Computed values

La4FeZn3 (P4/mmm)
functional: r²SCAN
formation energy: -0.1 eV/atom

Ni10ScY (Pmmm)
functional: r²SCAN
formation energy: -0.3 eV/atom

BiSr (C2/m)
functional: r²SCAN+rVV10
formation energy: -0.9 eV/atom

Ni2SnTe2 (P6_3/mmc)
functional: r²SCAN+rVV10
formation energy: -0.3 eV/atom

Al2Au6Sn (C2/m)
functional: r²SCAN
formation energy: -0.2 eV/atom

CsCuF6K2 (P2_1/c)
functional: r²SCAN
formation energy: -2.5 eV/atom

AgGe4Pt3Sr2 (P-4m2)
functional: r²SCAN
formation energy: -0.7 eV/atom

CeMgInCl6 (P-31c)
functional: r²SCAN+U
formation energy: -2.1 eV/atom